Simulation summary

Formula; System; Method; Remark; Result
transition state for chlorine diffusion into Si-terminated tetragonal MoSi2(112); between the most stable adsorbed and absorbed (≤ 2.15 Å deep) states of Cl, at 1.2 atoms/nm²; rev-vdW-DF2; the saddle leads to a state with a displaced host atom; "maximum atomic displacement d_max in the host 1.73 Å; lattice distortion energy of the host 5.69 eV"
interstitial fluorine just below the silicon-terminated (10-12) surface of TaSi2; adsorbate density 4.9 F nm⁻² (5/cell), lowest-energy position of the weakest-bound atom for depths from 2.15 to 4.3 Å, remaining adsorbates on the surface; rev-vdW-DF2; a host atom moved far off its site; "Δr_max of the host atoms (due to all F in the cell) 1.33 Å; host-lattice strain energy per cell due to all F atoms 2.60 eV"